According to DFT-r2SCAN, AcHF4 (Cmcm) has an electron density of states mass of 0.58 m_e, an effective density of conduction states at 300 K of 1.1e+19 per cm³, a distance to the next conduction band of 1.37 eV, a hole mass of 6.1 m_e, a hole density of states mass of 9.4 m_e and an effective density of valence states at 300 K of 7.2e+20 per cm³.
According to DFT-r2SCAN, K₄Zn₂GeSi (Amm2) has an electron density of states mass of 1.1 m_e, an effective density of conduction states at 300 K of 2.8e+19 per cm³, a distance to the next conduction band of 0.46 eV, a hole mass of 1.1 m_e, a hole density of states mass of 1.2 m_e and an effective density of valence states at 300 K of 3.2e+19 per cm³.